Calculations on Ag$_{5}$Cl$_{12}$Na (space group P$\bar{1}$) with r2SCAN+rVV10 yield an average Bader charge of Na of 0.88 e, an average Bader charge of Ag of 0.86 e and an average Bader charge of Cl of -0.43 e.

Calculations on C10H6AgNO2 (space group C2/c) with r2SCAN+rVV10 yield a compression modulus of 22 GPa.

Calculations on C$_{15}$H$_{10}$O$_{2}$ (space group P$\bar{1}$) with r2SCAN+rVV10 yield a C 2p PDOS per atom integrated over occupied states of 2.8, a centre of gravity of the occupied C 2p states with respect to the top of the valence band of -4.59 eV, a H 1s PDOS per atom integrated over occupied states of 0.7, a centre of gravity of the occupied H 1s states with respect to the top of the valence band of -5.66 eV, an O 2p PDOS per atom integrated over occupied states of 4.4 and a centre of gravity of the occupied O 2p states with respect to the top of the valence band of -4.03 eV.

With r2SCAN, we obtain for La$_{2}$N$_{3}$V$_{2}$ (space group C2/m) a plasma frequency of 2.29 eV, an rms electron group velocity at E$_{F}$ of 2.43 ×10⁵ m/s, a ρλ of 24.6 ×10⁻¹⁶ Ω m², a minimum plasma frequency of 1.85 eV, a ħω_p (max) of 2.55 eV and a figure of merit ρλ along the optimal transport axis of 21.1 ×10⁻¹⁶ Ω m².

With r2SCAN, we obtain for the 193Ir Mössbauer spectrum of La2Ir4GaAs3 (space group P-4m2) a mean isomer shift δ with respect to metallic iridium of -0.43 mm/s.

Calculations on pyroxene CaGe$_{2}$O$_{6}$Zn with r2SCAN yield a single-crystal elastic constant C11 of 204 GPa, a single-crystal elastic constant C12 of 74.2 GPa, a single-crystal elastic constant C13 of 77.8 GPa, a single-crystal elastic constant C22 of 142 GPa, a single-crystal elastic constant C23 of 74.2 GPa and a single-crystal elastic constant C33 of 213 GPa.

With r2SCAN, we obtain for 6H-CaAlSi (space group P63/mmc) an imaginary part of the interband dielectric function at 3 eV of 11 and an imaginary part of the interband dielectric function at 5 eV of 6.8.

Calculations on NiSbZn (space group F$\bar{4}$3m) with r2SCAN yield an imaginary part of the interband dielectric function at 3 eV of 15 and an imaginary part of the interband dielectric function at 5 eV of 10.

Calculations on Ag$_{4}$Mg$_{2}$YZn (space group R$\bar{3}$m) with r2SCAN yield a reflectivity (450 nm) of 61 %, a reflectivity (550 nm) of 59 %, a reflectivity (633 nm) of 66 % and a reflectivity (650 nm) of 68 %.

Calculations on IrPtRh$_{2}$ (space group R$\bar{3}$m) with r2SCAN yield an average Bader volume of Rh of 13.5 Å^3, an average Bader volume of Ir of 14.5 Å^3 and an average Bader volume of Pt of 15.5 Å^3.

With HSE06, we obtain for NaAg3S2 (space group Fd-3m) a computed smallest valence-to-conduction band separation at the same k-point of 1.95 eV and a computed E$_{gap}$ with SO coupling of 1.95 eV.

With r2SCAN, we obtain for indium arsenate (space group Pnma) an As 4p PDOS per atom integrated over occupied states of 1.2, a centre of gravity of the occupied As 4p states with respect to the top of the valence band of -4.34 eV, an O 2p PDOS per atom integrated over occupied states of 4.9 and a centre of gravity of the occupied O 2p states with respect to the top of the valence band of -2.12 eV.